DFT results

Compound; Space group; System; Functional; Result
Co4Ni3Cu3; P3m1, No. 156; -; PBEsol+DMFT; "largest lasting moment of a d shell in the paramagnet 0.967 μB; largest instantaneous moment of a d shell 1.643 μB"
Mo3VS4Te4; Pm, No. 6; chlorine substitutional on tellurium (site 3 of 4), 1 in 8; r2SCAN+D3(BJ); density of states within about 0.4 eV of the Fermi level 0.465 states/eV per atom